{"compound": "Hf3Sc3Ru4Ga2", "space_group": "No. 139", "method": "OFR2", "volume [Å³ per atom]": 16.9}